Calculated properties

At the GGA-PBEsol level, Cu3Au-type Mn$_3$Sb shows an average DOS within approximately ±0.2 eV of the Fermi level of 0.383 states/eV per atom, a mean magnitude of the group velocity on the Fermi surface of 2.352 10⁵ m/s, a spin polarization near the Fermi level of -7.44 % and a largest on-site spin moment of 2.007 μ_B.
At the HSE12s level, the (11$\bar{2}$0) surface of CaCoNi$_2$Ga$_4$ [R$\bar{3}$m, #166] (10.0 Å film) shows an average DOS within approximately ±0.2 eV of the Fermi level of 0.461 states/eV per atom.
At the r²SCAN level, Sn$_3$P$_4$ [R$\bar{3}$m, #166] shows an average DOS within approximately ±0.2 eV of the Fermi level of 0.199 states/eV per atom.
At the r²SCAN level, a (110) film of MnFe3PtPd (about 8 Å thick (on the ordered crystal's own axes), with Ti for the outermost Mn) (remark: doubtful) shows an average DOS within approximately ±0.2 eV of the Fermi level of 0.712 states/eV per atom, a spin polarization near the Fermi level of -52.84 % and a largest on-site spin moment of 3.600 μ_B.
According to WC, the (110) surface of Hf$_3$Zn$_2$ [P4/mmm, #123] (9.1 Å film) has an average DOS within approximately ±0.2 eV of the Fermi level of 1.007 states/eV per atom.
According to HISS, the (100) surface of SrAu2ZnSn [I-4m2] (4.4 Å film) has an average DOS within approximately ±0.2 eV of the Fermi level of 0.605 states/eV per atom.
At the WC level, the (11$\bar{2}$0) surface of BaHfAu$_2$Ga$_2$ [P$\bar{6}$m2, #187] (4.4 Å film) shows an average DOS within approximately ±0.2 eV of the Fermi level of 0.786 states/eV per atom.
According to r²SCAN, the (010) surface of SrPd$_2$Al [Pmmn, #59] (3.4 Å film) (remark: doubtful) has an average DOS within approximately ±0.2 eV of the Fermi level of 1.353 states/eV per atom.
According to GGA-PBEsol, the (100) surface of FePt$_3$Ga [C2/c, #15] (6.5 Å film) has an average DOS within approximately ±0.2 eV of the Fermi level of 0.637 states/eV per atom and a largest on-site spin moment of 3.181 μ_B.
According to DFT-LDA, the (001) surface of LaBi$_2$Sb$_2$ [Cmcm, #63] (4.7 Å film) has an average DOS within approximately ±0.2 eV of the Fermi level of 0.425 states/eV per atom.
According to DFT-LDA, a (010) slab of Mg$_5$Rh$_6$Bi (about 13 Å thick ({110} on the underlying cubic axes)) has an average DOS within approximately ±0.2 eV of the Fermi level of 0.470 states/eV per atom.
According to rev-vdW-DF2, ZrTiPdIn [P4mm, #99] has an average DOS within approximately ±0.2 eV of the Fermi level of 1.034 states/eV per atom and a mean magnitude of the group velocity on the Fermi surface of 2.635 10⁵ m/s.